r2SCAN+U and HSE06 gives FeVSbO6 (P4_2nm, tetragonal) a stiffness coefficient c11 of 295 GPa, a stiffness coefficient c12 of 187 GPa, a stiffness coefficient c13 of 165 GPa, a stiffness coefficient c33 of 433 GPa, a stiffness coefficient c44 of 121 GPa and a stiffness coefficient c66 of 214 GPa.
r²SCAN gives ZnInGaSe2S2 (C2, monoclinic) a stiffness coefficient c11 of 80.8 GPa, a stiffness coefficient c12 of 34.3 GPa, a stiffness coefficient c13 of 13.0 GPa, a stiffness coefficient c22 of 61.4 GPa, a stiffness coefficient c23 of 34.5 GPa and a stiffness coefficient c33 of 71.8 GPa.
r²SCAN predicts that MgInAlF6 (P312) has a stiffness coefficient c11 of 90.9 GPa, a stiffness coefficient c12 of 44.0 GPa, a stiffness coefficient c13 of 25.4 GPa, a stiffness coefficient c33 of 52.3 GPa, a stiffness coefficient c44 of 10.2 GPa and a stiffness coefficient c15 of 3.6 GPa.
r²SCAN gives zinc monoselenide (ZnSe) (R3m, rhombohedral) a stiffness coefficient c11 of 108 GPa, a stiffness coefficient c12 of 48.8 GPa, a stiffness coefficient c13 of 37.1 GPa, a stiffness coefficient c33 of 125 GPa, a stiffness coefficient c44 of 25.1 GPa and a stiffness coefficient c14 of 3.4 GPa.
r²SCAN gives yttrium dititanate (Y2Ti2O7) (Cmc2_1, orthorhombic) a stiffness coefficient c11 of 282 GPa, a stiffness coefficient c12 of 121 GPa, a stiffness coefficient c13 of 174 GPa, a stiffness coefficient c22 of 226 GPa, a stiffness coefficient c23 of 95.8 GPa and a stiffness coefficient c33 of 193 GPa.
r2SCAN+rVV10 and r2SCAN predicts that CaAu2F12 (C2, monoclinic) has a stiffness coefficient c46 of -3.1 GPa.
r2SCAN+rVV10 and r2SCAN gives MgSnSb2 (I-42d) a stiffness coefficient c11 of 57.8 GPa, a stiffness coefficient c12 of 34.2 GPa, a stiffness coefficient c13 of 34.7 GPa, a stiffness coefficient c33 of 57.2 GPa, a stiffness coefficient c44 of 25.0 GPa and a stiffness coefficient c66 of 23.1 GPa.
r²SCAN predicts that BaSbAsO6 (P312, trigonal) has a stiffness coefficient c11 of 236 GPa, a stiffness coefficient c12 of 104 GPa, a stiffness coefficient c13 of 53.8 GPa, a stiffness coefficient c33 of 132 GPa, a stiffness coefficient c44 of 37.6 GPa and a stiffness coefficient c15 of 18.2 GPa.
r2SCAN+rVV10 and r2SCAN predicts that SbAsP2 (Cm, monoclinic) has a stiffness coefficient c11 of 47.1 GPa, a stiffness coefficient c12 of 15.7 GPa, a stiffness coefficient c13 of 8.2 GPa, a stiffness coefficient c22 of 132 GPa, a stiffness coefficient c23 of 37.3 GPa and a stiffness coefficient c33 of 34.7 GPa.
r2SCAN+rVV10 and r2SCAN predicts that Ag2GeTeS2 (Imm2, orthorhombic) has a stiffness coefficient c44 of 20.3 GPa, a stiffness coefficient c55 of 14.9 GPa and a stiffness coefficient c66 of 5.3 GPa.
r2SCAN+rVV10 and r2SCAN predicts that Cu2InGaTe2Se2 (C2, monoclinic) has a stiffness coefficient c46 of -0.5 GPa.
r²SCAN predicts that ordered Cd0.8Zn0.2S (R3m, rhombohedral) has a stiffness coefficient c11 of 91.1 GPa, a stiffness coefficient c12 of 48.0 GPa, a stiffness coefficient c13 of 45.1 GPa, a stiffness coefficient c33 of 108 GPa, a stiffness coefficient c44 of 15.8 GPa and a stiffness coefficient c14 of -7.8 GPa.